Simulation summary

the surface reaction Si3H8* + I* ⟶ SiH3SiH2SiH2* + HI* over Si-terminated TaSi2(10-12) with 6.5 nm⁻² of preadsorbed I (1.53 nm² cell) was studied in optB88-vdW//rev-vdW-DF2 (remark: the same calculation in rev-vdW-DF2 missed its lab check on clean surfaces' barriers; the surface itself rearranges; an adsorbed state may be short-lived; it may split as it lands; the barrier may be too high, as the path starts above the reactants' lowest state; the layer rearranges into a higher form than its reference, and a lower one may exist; the search may have missed a lower arrangement of the layer; a lower path, on which other bonds change too, may exist), where its ΔE‡ from the separately adsorbed reactants equals 2.45 eV.
Within HSE06 ΔSCF on r2SCAN+rVV10 geometries, a C atom (in C7H11NZr; bonded to 3 H and N; one of 2 alike) of the adsorbed product of the step O-H* + O-Zr(C5H5)(NMe2)2* → (O)2Zr(C5H5)(NMe2)* + HNMe2 (earlier: ZrCp(NMe2)3 binds at O-H and loses NMe2 as HNMe2) on hydroxylated monoclinic HfO2(-111), with 2.3 terminal OH and 2.3 bridging OH per nm² (coverage 0.76 per nm²) (remark: its lab check passed, but had no case like this; the product may have lower forms) is found to have a C 1s core-level binding energy (CLBE, from the surface's pre-adsorption vacuum level, aligned to one measured peak) of 290.38 eV.
Within RPBE//rev-vdW-DF2, the reaction Ru(EtCp)2* → Ru(cyclo[C(CHCH3)CHCHCHCH])(EtCp)* + H* on Al-terminated RuAl(100) precovered with 22.3 Ru per nm² (1.61 nm² cell) (remark: an adsorbate's ring lies on the surface, and has nearly left its metal; it may split as it lands; the search may have missed a lower arrangement of the layer) is found to have a reaction barrier measured from the adsorbed reactant of 0.16 eV.
Within r2SCAN+rVV10//rev-vdW-DF2, the reaction Hf(N(CH3)2)3(NH2)(Cp)* → Hf(HN(CH3)2)(N(CH3)2)2Cp(NH)* on Hf/N-terminated HfN(100) (remark: this method puts whole depositions too far uphill) is found to have a reaction energy relative to isolated adsorbed species, without coadsorbate interactions of 0.11 eV.
Within r2SCAN+rVV10, cation–anion codoped Pca2₁ Hf0.5Zr0.5O2 (La on 12.5% of cation sites, F on 6.25% of anion sites) (stress-free, one quasi-random Hf14Zr14La4O60F4 cell) (remark: not checked against measurements) is found to have a K_VRH of 198 GPa and a G_H of 93 GPa.
the reactant complex (RC) for the ligand-exchange reaction InHCl2 + AlH3 → InH2Cl + AlH2Cl in the gas phase (singlet) was studied in ωB97X-D3(BJ), where its In-Cl bond length (bond that breaks during the reaction) equals 2.30 angstrom, its Mayer bond order of the In–Cl bond broken in the reaction equals 1.02, its Al-H bond length (bond that breaks during the reaction) equals 1.76 angstrom, its Mayer bond order of the Al–H bond broken in the reaction equals 0.52, its In-H bond distance (bond that forms during the reaction) equals 1.90 angstrom and its indium-hydrogen bond order from Mayer analysis for the bond that the reaction forms equals 0.42.
Sn diffusion along the coincidence interface of Cu(111) with bcc Ta(110) (matched at 14:10 surface cells, rotated by 10.2°, Ta strained by 3.1% and -2.7%) was studied in RPBE (remark: the same calculation in r2SCAN missed its lab check; an idealized interface), where its ΔE_sub of Sn relative to the most stable Sn state there equals 0.00 eV and its energy of the Sn_Cu–v_Cu pair above the most favourable Sn configuration there equals 0.34 eV.
Within r2SCAN+rVV10, the band of the antisymmetric W-C stretch of C bonded to O and W (one mode per cell) at the reacting site after the step W(CO)6 → W(CO)5* + CO* on bare ruthenium (0001) substrate (1.0 nm² cell) (remark: the product may have lower forms) is found to have a mean length of the bonds involved in the stretch of 2.034 angstrom, a Cartesian interatomic force constant along the bond of 8.7 eV/Å² and a relative weight of the specified vibration in the band of 72 %.